DFT results

Within G0W0@r2SCAN, monoclinic Cs3Nb2AsSe11 [Cc] (using the r2SCAN-rVV10 relaxed structure) is found to have a calculated energy band gap of 2.40 eV.

In the lab, ThO2 (Fm-3m) shows a band gap of 5.5 eV (approximate). cubic ThO2 [Fm-3m] was studied in r2SCAN0, where its calculated energy band gap equals 7.18 eV.

In experiments on GeTe (R3m), the optical gap is 0.5 eV. Within B3LYP, alpha-GeTe [R3m] (remark: it relaxed far from the starting structure) is found to have a calculated energy band gap of 2.79 eV.

orthorhombic Bi2I4O13 [P2_12_12_1] was studied in LAK, where its calculated energy band gap equals 3.89 eV.